DFT results

trigonal C1 N1 V2 (No. 164) (ε_[0001] = -2%, uniaxial) was studied in DFT (PBEsol), where its magnetic moment equals 0.14 μB per atom. Within LAK, monoclinic Sc2FeAlO6 (scandium iron aluminum oxide) (No. 12) (remark: doubtful) is found to have a magnetic moment of 0.46 μB per atom.